Calculated properties

HSE06@PBE run on Ge₃Si₃N₈ in P6̄, hexagonal, +1% uniaxial strain along [0001] finished: computed smallest direct gap = 4.331 eV
r2SCAN0 run on AlScYN₃ in P3m1, trigonal, +1.5% biaxial strain in the (0001) plane finished: computed smallest direct gap = 3.698 eV
PBEsol run on tungsten(VI) sulfide in P4/ncc, tetragonal finished: computed smallest direct gap = 0.950 eV
HSE06@PBE run on Pb₃CaI₈, 2D sheet, +3% biaxial strain in its plane finished: computed smallest direct gap = 3.746 eV